DFT results

1. C1 Zr1 (Fm$\bar{3}$m), lithium diffusion via vacancies, on Zr's site, paired with a vacancy of Zr, rich limits set by the pure elements or spontaneous vacancies, ignoring other compounds: RPBE on r2SCAN geometries (remark: the same calculation in r2SCAN missed its lab check; diffusion in real samples may be far faster) activation energy of diffusion with equilibrium vacancies (Zr-rich) 8.27 eV, activation energy of diffusion with equilibrium vacancies (C-rich) 7.40 eV
2. C1 Mo2 (Pbcn), bismuth diffusion via vacancies, on Mo's site, paired with a vacancy of Mo, axes a < c < b, rich limits set by the pure elements or spontaneous vacancies, ignoring other compounds: PBEsol on r2SCAN geometries (remark: the same calculation in r2SCAN missed its lab check; diffusion in real samples may be far faster) activation energy of diffusion with equilibrium vacancies (Mo-rich) 5.05 eV, activation energy of diffusion with equilibrium vacancies (C-rich) 4.74 eV
3. RuAl (Pm-3m), Y migration by the vacancy mechanism, on Ru's site, paired with a vacancy of Ru, rich limits set by the pure elements or spontaneous vacancies, ignoring other compounds: RPBE on r2SCAN geometries (remark: the same calculation in r2SCAN missed its lab check; an upper bound; diffusion in real samples may be far faster) activation energy of diffusion with equilibrium vacancies (Ru-rich) 3.42 eV, activation energy of diffusion with equilibrium vacancies (Al-rich) 2.16 eV
4. Nb1 Si2 (P6$_{2}$22), potassium diffusion via vacancies, on Si's site, paired with a vacancy of Si, rich limits set by the pure elements or spontaneous vacancies, ignoring other compounds: DFT-r2SCAN (remark: this method missed its lab check; diffusion in real samples may be far faster) activation energy of diffusion with equilibrium vacancies (Nb-rich) 1.72 eV, activation energy of diffusion with equilibrium vacancies (Si-rich) 2.52 eV
5. OsAl (Pm-3m), K migration by the vacancy mechanism, on Al's site, paired with a vacancy of Al, rich limits set by the pure elements or spontaneous vacancies, ignoring other compounds: optB86b-vdW on r2SCAN geometries (remark: the same calculation in r2SCAN missed its lab check; diffusion in real samples may be far faster) activation energy of diffusion with equilibrium vacancies (Os-rich) 4.38 eV, activation energy of diffusion with equilibrium vacancies (Al-rich) 5.12 eV
6. Ni1 Si1 (Pnma), cadmium diffusion via vacancies, on Si's site, paired with a vacancy of Si, axes b < a < c, rich limits set by the pure elements or spontaneous vacancies, ignoring other compounds: optB86b-vdW on r2SCAN geometries (remark: the same calculation in r2SCAN missed its lab check; an upper bound; diffusion in real samples may be far faster) activation energy of diffusion with equilibrium vacancies (Ni-rich) 2.24 eV, activation energy of diffusion with equilibrium vacancies (Si-rich) 3.22 eV
7. C1 W2 (P$\bar{3}$1m), indium diffusion via vacancies, on W's site, paired with a vacancy of W, rich limits set by the pure elements or spontaneous vacancies, ignoring other compounds: optB86b-vdW on r2SCAN geometries (remark: the same calculation in r2SCAN missed its lab check; diffusion in real samples may be far faster) activation energy of diffusion with equilibrium vacancies (W-rich) 4.41 eV, activation energy of diffusion with equilibrium vacancies (C-rich) 4.33 eV
8. Al1 C1 Ti2 (P6$_{3}$/mmc), lanthanum diffusion via vacancies, on Al's site, paired with a vacancy of Al: PBEsol on r2SCAN geometries (remark: the same calculation in r2SCAN missed its lab check; diffusion in real samples may be far faster) activation energy of diffusion with equilibrium vacancies (against bulk Al) 3.35 eV